Ag3F7Zn2 in I4/mmm, under 4 GPa by DFT (PBEsol) => average volume per atom 13 Å^3/atom
andalusite (Al2O5Si), under +5.4% shear between [100] and [001] by DFT (PBEsol) => harmonic average of the effective mass of holes over crystal directions 3.189 m₀, energy relative to the unstrained structure 7.617 meV per atom, shear stress τ 4.185 GPa
FeMg2O4 in Cmmm, ↑↑↓ by WC => density of states within about 0.4 eV of the Fermi energy 0.443 states/eV per atom, spin polarization near EF -32.92 %, max. atomic spin moment ms 1.702 μ_B, relative energy ΔE (FM start = 0) -2.961 meV per Fe atom
AgCoSn6 in R-3 by r2SCAN meta-GGA => lowest zone-center optical phonon frequency (negative if imaginary) 34.06 cm⁻¹
IrSeBr in Pmmn, at 2 GPa by DFT-LDA => average volume per atom 21 Å^3/atom
C8H10P2 in P2_1/c, under 1 GPa by HSE06+BSE => EB of the lowest-lying direct exciton 1.869 eV
CuOSSc in R-3m by HSE06 hybrid DFT => calculated band gap 2.3 eV
Al3Cu7Ru2 in I-4m2, (001) biaxial strain, ε = +1% by PET-OMat-S (machine-learned potential) => average volume per atom 13 Å^3/atom